{"compound": "Ag6La5Sr", "space_group": "Cmmm, orthorhombic", "method": "WC", "calculated bandgap energy [eV]": 0.00}
{"compound": "CuAg4", "system": "film, in (001) orientation,, ~9 Å slab cut parallel to {111} of the cubic parent structure, with Zn occupying the outermost Ag sites", "method": "WC", "calculated bandgap energy [eV]": 0.00}
{"compound": "SnAgCl3", "space_group": "R-3, rhombohedral", "system": "(0001) face, 12.0 Å thick", "method": "HSE12s", "calculated bandgap energy [eV]": 4.05}
{"compound": "Y2SiS", "space_group": "I41/amd, tetragonal", "system": "(101) face, 10.1 Å thick", "method": "HSE06", "calculated bandgap energy [eV]": 0.00}